First-principles data

[DFT-HSE06] CsRb3Cd4O2Se4 [P1]: mean separation ⟨d⟩ between rubidium and its 2 closest neighbors = 2.990 Å
[DFT-r2SCAN] ordered Cs0.5Rb1.5NiBi2 [Amm2, No. 38]: mean separation ⟨d⟩ between rubidium and its 2 closest neighbors = 3.456 Å